Cl-covered Si(001)-2×1, reaction SiH4(g) + Cl* → H* + SiH3Cl(g) (exchange with a surface group; the two bonds swap partners) at a surface Si atom, 2.36 nm² cell
functional: ωB97M-V//r2SCAN+rVV10
remark: not checked against measurements
E$_{a}$ (relative to the adsorbed state): 1.65 eV
transition-state energy relative to the separated reactants: 1.50 eV
E$_{a}$,rev (from adsorbed products): 1.58 eV

α-quartz SiO$_{2}$(0001) surface with 9.7 geminal OH groups per nm², etch step (*O)2SiF2 + Cl2(g) → (*O)SiClF2 + *OCl (Cl2 breaking the Si-O back bond), in-plane cell area of 1.44 nm²
functional: HSE06-D3(BJ)//r2SCAN+rVV10
remark: r2SCAN+rVV10 missed its lab check on barriers; a lower path may exist
forward barrier from the adsorbed state: 3.03 eV
transition-state energy relative to the separated reactants: 2.71 eV
overall E$_{a}$ (max. rise from any state to a later state): 3.03 eV

clean Ru(0001), reaction C5HF6O2* + H2O → Hhfac + OH* at a full inhibitor layer of hexafluoroacetylacetone (enol) (bound by Hhfac → C5HO2F6* + ½ H2; 2.5 per nm²), supercell area of 1.57 nm²
functional: rev-vdW-DF2//r2SCAN+rVV10
remark: r2SCAN+rVV10 missed its lab check on layers' densities and losses; includes a rearrangement of the surface
activation energy E$_{a}$ referenced to the adsorbed state: 0.72 eV

amorphous Al2O3 with 7.2 OH per nm², reaction O-H* + SiCl4 → O-SiCl3* + HCl, 1.11 nm² cell
functional: rev-vdW-DF2//r2SCAN+rVV10
remark: r2SCAN+rVV10 missed its lab check on barriers; a higher saddle may lie on the way; includes a surface proton's move; one patch of a glass that a learned potential made; other bonds change too; the slab has a lower form
activation energy E$_{a}$ referenced to the adsorbed state: 0.17 eV

bilayer-stepped 4H-SiC(000$\bar{1}$), otherwise H-saturated, reaction SiH4(g) → SiH3* + H* (dissociative adsorption; SiH3 goes to the C atom and H to the Si atom) at an atom of a step's edge and a top atom bonded to it (bare Si and bare C), surface supercell of 2.62 nm²
functional: rev-vdW-DF2//r2SCAN+rVV10
remark: r2SCAN+rVV10 missed its lab check on barriers
E$_{a}$ (relative to the adsorbed state): 0.22 eV
transition-state energy relative to the separated reactants: -0.11 eV
reverse barrier height E$_{b}$,rev: 2.83 eV
energetic span of the reaction path (largest rise from any state to a later one): 0.22 eV

hydroxylated monoclinic ZrO2(-111), with 4.5 bridging OH per nm², reaction Ru(dmbd)(CO)3 → RuC9H10O3* (in which its C bonds to the surface's O; Ru(dmbd)(CO)3 = tricarbonyl(2,3-dimethylbutadiene)ruthenium), 1.33 nm² cell
functional: r2SCAN+rVV10
remark: this method missed its lab check on barriers
activation energy E$_{a}$ referenced to the adsorbed state: 0.86 eV
transition-state energy relative to the separated reactants: -0.08 eV

amorphous Si$_{3}$N$_{4}$ with surface densities of 4.3 NH$_{2}$ and 4.3 NH per nm², reaction [C2H3O2]* + Hf(NEtMe)4 → NEtMe* + [C2H3O2]Hf(NEtMe)3 (Hf(NEtMe)4 = tetrakis(ethylmethylamido)hafnium) at a full inhibitor layer of acetic acid (bound by AcOH + NH2* → C2H3O2* + NH3; 4.3 per nm²), supercell area of 1.16 nm²
functional: ωB97M-V//r2SCAN+rVV10
remark: not checked against measurements; crowded by its periodic images; from a constrained structure, not a true saddle; its edge-sharing tetrahedra may be unusually reactive; one patch of a glass that a learned potential made; the slab has a lower form
activation energy E$_{a}$ referenced to the adsorbed state: 2.40 eV

amorphous HfO$_{2}$ with 6.7 OH per 100 Å² of surface, reaction C4H10O3P* + H2 → BuPO3H2 + H* at a full inhibitor layer of butylphosphonic acid (bound by BuPO3H2 + OH* → PC4H10O3* + H2O; 3.3 per nm²), supercell area of 1.19 nm²
functional: ωB97M-V//r2SCAN+rVV10
remark: r2SCAN+rVV10 missed its lab check on layers' densities and losses; one patch of a glass that a learned potential made
activation energy E$_{a}$ referenced to the adsorbed state: 1.82 eV
transition-state energy relative to the separated reactants: 1.79 eV
overall reaction energy, separated reactants to separated products: 3.80 eV

clean (001)-oriented Si$_{0.75}$Ge$_{0.25}$ surface with a 2×1 surface unit cell, reaction BH3(g) → BH2* + H* (dissociative adsorption) at the two atoms of one dimer (bare Si and bare Si), surface supercell of 2.41 nm²
functional: rev-vdW-DF2//r2SCAN+rVV10
remark: r2SCAN+rVV10 missed its lab check on barriers; one random arrangement of the alloy
E$_{a}$ (relative to the adsorbed state): 0.09 eV
transition-state energy relative to the separated reactants: -1.85 eV
reverse barrier height E$_{b}$,rev: 0.03 eV

OSG (SiCOH) with one methyl group per three Si atoms (modeled as Si$_{30}$C$_{10}$O$_{55}$H$_{30}$), reaction Si-O + NH3 → Si-NH2 + H-O of one molecule with one Si-O bond, for one 1.62 Å Si–O bond chosen for its low-energy transition state, attacked Si coordinated by 4 O, leaving O by 2 Si, Si–O–Si angle 122°
functional: PBE0-D3(BJ) on r2SCAN+rVV10 geometries
remark: barely checked against measurements; the glass is a bond-switching model; probably about 0.2 eV too low, to judge by coupled cluster on molecules; the starting state may be no true minimum
energy barrier relative to the most stable pre-reaction complex at the bond: 1.16 eV

Ge(111) surface with H termination, reaction SiCl4(g) + H* → SiCl3* + HCl(g) (exchange with a surface group; the two bonds swap partners) at a surface Ge atom, surface supercell of 1.25 nm²
functional: HSE06-D3(BJ)//r2SCAN+rVV10 with a CCSD(T) cluster correction
remark: not checked against measurements
E$_{a}$ (relative to the adsorbed state): 2.57 eV
transition-state energy relative to the separated reactants: 2.22 eV
E$_{a}$,rev (from adsorbed products): 2.25 eV
ΔE‡_overall, largest rise from any state to a subsequent one, desorption step included: 2.57 eV

a-Si:H with 10 at.% H (H$_{12}$Si$_{108}$ model), reaction Si-H + H2O → Si-OH + H2 of one molecule with one Si-H bond, at one 1.49 Å bond picked as typical, with the attacked Si bonded to H at 1.49, H at 1.49, Si at 2.30 and Si at 2.30 Å, and the leaving H to 1 Si
functional: PBE0-D3(BJ) on r2SCAN+rVV10 geometries
remark: barely checked against measurements; a learned potential made the glass; probably about 0.2 eV too low, to judge by coupled cluster on molecules
energy barrier relative to the most stable pre-reaction complex at the bond: 1.31 eV

Si$_{0.5}$Ge$_{0.5}$(100)-2×1 capped with one H per dimer atom, etch step (*Si)2(*SiH)GeF + HF(g) + H2O(g) → (*Si)2GeF2 + *SiH2 + H2O(g) (HF breaking the Ge-Si dimer bond, with H2O as the proton's relay), one Ge at the site coordinated before the step to F at 1.76 Å and Si at 2.40, 2.41 and 2.45 Å, 1.22 nm² simulation cell
functional: RPBE//r2SCAN+rVV10
remark: r2SCAN+rVV10 missed its lab check on barriers; one random arrangement of the alloy
activation energy E$_{a}$, referenced to the adsorbed state: 1.81 eV
transition-state energy relative to the separated reactants: 1.40 eV
reverse activation barrier relative to the adsorbed products: 1.61 eV

Si$_{28}$B$_{6}$P$_{4}$O$_{75}$ glass (a borophosphosilicate with Si, B and P in the atomic proportions 14:3:2), reaction B-O + HCl → B-Cl + H-O of one molecule with one B-O bond, for the bond that gave the lowest TS in the search
functional: r2SCAN on r2SCAN+rVV10 geometries
remark: barely checked against measurements; the glass is a bond-switching model; probably about 0.2 eV too low, to judge by coupled cluster on molecules; the attacked bond doesn't fully break
energy barrier relative to the most stable pre-reaction complex at the bond: 0.95 eV

clean W(110), reaction SiMe2(NMe2)2 → C6H17N2Si* + H* (by C-H scission; SiMe2(NMe2)2 = bis(dimethylamino)dimethylsilane), supercell area of 1.13 nm²
functional: RPBE//r2SCAN+rVV10
remark: r2SCAN+rVV10 missed its lab check on barriers
activation energy E$_{a}$ referenced to the adsorbed state: 0.37 eV
transition-state energy relative to the separated reactants: 0.99 eV

amorphous Si$_{2}$N$_{2}$O slab bearing NH$_{2}$ (1.7 nm⁻²), OH (3.4 nm⁻²) and NH (3.4 nm⁻²), reaction O-H* + MoOCl4 → O-MoCl4(OH)*, supercell area of 1.18 nm²
functional: r2SCAN+rVV10
remark: this method missed its lab check on barriers; a higher saddle may lie on the way; its edge-sharing tetrahedra may be unusually reactive; one patch of a glass that a learned potential made; the slab has a lower form
activation energy E$_{a}$ referenced to the adsorbed state: 0.73 eV
transition-state energy relative to the separated reactants: -0.40 eV